Crystal & Symmetry & System & Theory & Remark & Result \\
\hline
tetragonal SrAu2S2 & I41/amd, tetragonal & point defect V_Sr, under the most favorable growth conditions for the defect & r²SCAN+rVV10 with HSE06 band edges & further charges may be stable & E_form at the VBM (q = 0) 2.75 eV; E_form at the VBM (q = -1) 2.80 eV; E_form at the VBM (q = -2) 3.01 eV \\
Hf2CN & R-3m & (10-11) surface, ending in half a plane of N over Hf & r2SCAN & - & work function φ 3.7 eV \\